Computed values

Task: estimate the PBEsol+D3(BJ) result for cubic La₃AlO (Pm3̄m) (+1.12% shear strain between [110] and [001]).
Answer: DOS within ~0.2 eV of EF 0.566 states/eV per atom, total energy per atom referenced to zero strain 0.365 meV atom⁻¹ and shear stress τ 0.424 GPa

Q: What does DFT-r2SCAN give for rhombohedral BaHfP₂ (R3̄m)?
A: The DOS within ~0.2 eV of EF is 0.129 states/eV per atom.

Q: What does DFT-HSE06 give for MgCu2Ga (P4/mmm)?
A: The DOS within ~0.2 eV of EF is 0.233 states/eV per atom and the average electron speed at the Fermi level is 11.82 10⁵ m/s.

Task: estimate the DFT-HSE06 result for hexagonal TiPdPt (P6₃/mmc).
Answer: DOS within ~0.2 eV of EF 0.590 states/eV per atom

Task: estimate the AM05 result for triclinic W₈NbMo (P1̄) (-1.5% biaxial strain in the (001) plane) (remark: doubtful).
Answer: DOS within ~0.2 eV of EF 0.461 states/eV per atom

Task: estimate the DFT-PBEsol result for RuCu2 (Immm) (on the lattice of AgCu2).
Answer: DOS within ~0.2 eV of EF 1.224 states/eV per atom, average electron speed at the Fermi level 2.711 10⁵ m/s, isotropically averaged Drude plasma energy 5.114 eV and ρ0λ averaged over transport directions 7.073 10⁻¹⁶ Ω m²

Q: What does MS2 give for hexagonal YRh₃B₂ (P6/mmm)?
A: The DOS within ~0.2 eV of EF is 0.407 states/eV per atom.

Task: estimate the r²SCAN+D3(BJ) result for monoclinic Ta₅W (C2/m).
Answer: DOS within ~0.2 eV of EF 1.050 states/eV per atom

Task: estimate the DFT-HSE06 result for hexagonal CoAl (P6/mmm).
Answer: DOS within ~0.2 eV of EF 0.275 states/eV per atom, spin polarization near EF -27.19 % and maximum spin magnetic moment on a single atom 1.799 Bohr magnetons

Q: What does r²SCAN+rVV10 give for Mn2Ge (P63/mmc) (+0.5% biaxial strain in the (0001) plane)?
A: The DOS within ~0.2 eV of EF is 0.495 states/eV per atom, the spin polarization near EF is -20.81 %, the maximum spin magnetic moment on a single atom is 3.450 Bohr magnetons, the total energy per atom referenced to zero strain is 0.734 meV atom⁻¹ and the ⟨σ∥⟩ (tension positive) is 1.438 GPa.

Task: estimate the DFT (LDA) result for NiAg5 (Cmmm) (-0.75% biaxial strain in the (001) plane).
Answer: DOS within ~0.2 eV of EF 0.402 states/eV per atom

Q: What does DFT-PBEsol give for tetragonal TiNb₂Ga (P4/mmm)?
A: The DOS within ~0.2 eV of EF is 0.963 states/eV per atom, the isotropically averaged Drude plasma energy is 4.790 eV, the in-plane Drude plasma frequency is 5.266 eV, the Drude ħω_p (c-axis component) is 3.656 eV, the ρ0λ averaged over transport directions is 8.775 10⁻¹⁶ Ω m² and the ρλ perpendicular to the c-axis is 7.497 10⁻¹⁶ Ω m².